Simulation summary

| formula | space group | functional | remark | result |
|---|---|---|---|---|
| BiLiSe₂ | I4₁/amd, no. 141 | r²SCAN+rVV10 | - | bulk modulus K 49 GPa |
| Mo₃W₈Te₆S₁₆ | P321, no. 150 | HSE06+D3 | - | formation energy from the elements -0.72 eV atom⁻¹ |
| BeLaSbO₅ | C2/c, no. 15 | r²SCAN, harmonic | - | r2SCAN frequency of the lowest optical mode at Γ (negative values denote imaginary frequencies) -45 cm⁻¹; r2SCAN wavenumber of the highest optical mode at Γ excluding the non-analytical term 866 cm⁻¹; lowest r2SCAN vibrational frequency among modes that double the unit cell (negative for an imaginary mode) -50 cm⁻¹; softest unstable phonon frequency calculated with the r2SCAN functional (negative, or 0 if there is none) -50 cm⁻¹; max. phonon freq. (r2SCAN) 896 cm⁻¹ |
| Li₆BP₃O₈ | Imm2, no. 44 | r²SCAN+rVV10 | - | formation energy from the elements -2.29 eV atom⁻¹ |
| AuRb₄Cs₅O | Cmcm, no. 63 | DFT (r2SCAN) | the magnetic order is undecided | largest atomic magnetic moment 0.05 μ_B; Js 0.00 T; modulus of the electron spin polarization P(EF) 9 % |
| BeSi2O5 | Ccc2 | DFT (r2SCAN) | - | crystallographic density Dx 2.61 g/cc; decomposition energy (negative if stable) 29 meV/atom; cohesive energy Ec 6.41 eV atom⁻¹ |
| GaCuSi₂P₄ | I-42m, no. 121 | HSE06+D3 | - | average volume per atom 17.8 Å3/atom |
| Ca2CdAs2 | Pnma | hybrid DFT (HSE06) | - | formation energy from the elements -1.03 eV atom⁻¹ |